DFT results

trigonal Y3PdIn5 (space group #157), neutral In interstitial (In_i), 27 atoms/cell by PBEsol (remark: doubtful: a label or description may not fit the structure that was computed) -> density of electronic states g(E) within roughly 0.4 eV on either side of the Fermi level 0.416 states/eV per atom
rhombohedral perovskite LaCuO3, Ag-on-Cu substitution (Ag_Cu), 1/8 substitution by OFR2 -> density of electronic states g(E) within roughly 0.4 eV on either side of the Fermi level 0.256 states/eV per atom
orthorhombic In2GeO (space group #43) by optB88-vdW (remark: doubtful: the average over energy may be far from the value at the Fermi level itself, and can even change the other way) -> density of electronic states g(E) within roughly 0.4 eV on either side of the Fermi level 0.150 states/eV per atom
monoclinic Cu2MoO5 (space group #12), neutral missing O atom (v_O) (4-fold site), 32 atoms/cell by PBEsol (remark: doubtful: the moment doesn't fit the electron count, so bands are partly filled on this k-mesh) -> density of electronic states g(E) within roughly 0.4 eV on either side of the Fermi level 0.337 states/eV per atom, near-E_F spin polarization -21.66 %, total spin magnetic moment of the cell 2.125 μ_B, maximum atom-resolved spin moment 0.506 μ_B
cubic TaIrGe (space group #215) by optPBE-vdW (remark: doubtful: the average over energy may be far from the value at the Fermi level itself, and can even change the other way) -> density of electronic states g(E) within roughly 0.4 eV on either side of the Fermi level 0.459 states/eV per atom
tetragonal Ni4GeSi (space group #99), neutral missing Ni atom (v_Ni) (5-fold site), 24 atoms/cell by optB88-vdW -> density of electronic states g(E) within roughly 0.4 eV on either side of the Fermi level 0.319 states/eV per atom
monoclinic TiMo7 (space group #10), neutral missing Mo atom (v_Mo) (site 1 of 4), 32 atoms/cell by r2SCAN -> density of electronic states g(E) within roughly 0.4 eV on either side of the Fermi level 0.680 states/eV per atom
MoPd5CuAg (space group Fmm2) by HSE06 -> density of electronic states g(E) within roughly 0.4 eV on either side of the Fermi level 0.511 states/eV per atom
mitrofanovite Pt3Te4, Zr-on-Pt substitution (Zr_Pt) (next to 3 Pt and 3 Te), 1/12 substitution by HSE06 -> density of electronic states g(E) within roughly 0.4 eV on either side of the Fermi level 0.298 states/eV per atom
triclinic Au5Ag2In6Sb2 (space group #1) by r2SCAN-L -> density of electronic states g(E) within roughly 0.4 eV on either side of the Fermi level 0.313 states/eV per atom
tetragonal VW7Mo4Pd4 (space group #107) by PBEsol (remark: doubtful: the average over energy may be far from the value at the Fermi level itself, and can even change the other way) -> density of electronic states g(E) within roughly 0.4 eV on either side of the Fermi level 0.721 states/eV per atom
double perovskite Ba2CoMoO6, W-on-Mo substitution (W_Mo), 1/4 substitution by r2SCAN (remark: doubtful: the cells may differ in a second way, such as a distortion that only some of them made, so their differences needn't come from the stated change) -> density of electronic states g(E) within roughly 0.4 eV on either side of the Fermi level 0.225 states/eV per atom, near-E_F spin polarization -98.55 %
trigonal ZrSnPt3Se10 (space group #156), As-on-Se substitution (As_Se) (site 7 of 10), 1/30 substitution by r2SCAN+rVV10 -> density of electronic states g(E) within roughly 0.4 eV on either side of the Fermi level 0.160 states/eV per atom
PtAuAg2 (space group Pmm2) by r2SCAN+D3(BJ)-ATM+SOC -> density of electronic states g(E) within roughly 0.4 eV on either side of the Fermi level 0.375 states/eV per atom
La4Rh (space group I41/amd), neutral La-on-Rh antisite, 30-atom cell by PBEsol -> density of electronic states g(E) within roughly 0.4 eV on either side of the Fermi level 1.258 states/eV per atom
tetragonal Sc4Pd4SnPb (space group #83) by PBEsol -> density of electronic states g(E) within roughly 0.4 eV on either side of the Fermi level 0.521 states/eV per atom, enthalpy of mixing ΔH_mix from the P4/mbm end members Sc2Pd2Sn and Sc2Pd2Pb -0.473 meV atom⁻¹
BaFeP (space group P4/nmm), neutral Ba vacancy, 24-atom cell by HSE12s -> density of electronic states g(E) within roughly 0.4 eV on either side of the Fermi level 0.540 states/eV per atom
tetragonal MgSc2Si2 (space group #127), Y-on-Sc substitution (Y_Sc), 1/12 substitution by r2SCAN -> density of electronic states g(E) within roughly 0.4 eV on either side of the Fermi level 0.350 states/eV per atom
As10Te3 (space group R-3m), neutral As interstitial, 52-atom cell by MS-B86bl -> density of electronic states g(E) within roughly 0.4 eV on either side of the Fermi level 0.269 states/eV per atom
monoclinic Ba3Mg2In7 (space group #12), neutral missing In atom (v_In) (6-fold site), 36 atoms/cell by HSE06 -> density of electronic states g(E) within roughly 0.4 eV on either side of the Fermi level 0.410 states/eV per atom
monoclinic ScRh6Ga5 (space group #12) by HSE06 -> density of electronic states g(E) within roughly 0.4 eV on either side of the Fermi level 0.244 states/eV per atom
monoclinic AlB3N3As (space group #6), neutral missing N atom (v_N) (site 2 of 3), 32 atoms/cell by LDA -> density of electronic states g(E) within roughly 0.4 eV on either side of the Fermi level 0.100 states/eV per atom
tetragonal CaPt7Sb2P2 (space group #139) by PBEsol (remark: doubtful: the average over energy may be far from the value at the Fermi level itself, and can even change the other way) -> density of electronic states g(E) within roughly 0.4 eV on either side of the Fermi level 0.353 states/eV per atom
Ir4Cu3O12 (space group Im-3), neutral Ir interstitial, 38-atom cell by r2SCAN -> density of electronic states g(E) within roughly 0.4 eV on either side of the Fermi level 0.604 states/eV per atom